Computed values

| Crystal | Space group | Functional | Remark | net magnetization [μ_B/atom] |
|---|---|---|---|---|
| Ir3Mn2Ge | P63/mmc | r²SCAN | not the ground state | 1.47 |